Computed values

Crystal, Space group, Theory, Theoretical band gap E_g [eV]
tetragonal Au1 Ga16 In15 Sb32, I-4m2, HSE06 hybrid DFT, 0.00